Calculated properties

Calculations on scandium orthoniobate (No. 115) (on the lattice of YNbO4) with LDA yield a mean distance between the scandium site and the 4 closest atoms of 2.059 angstrom.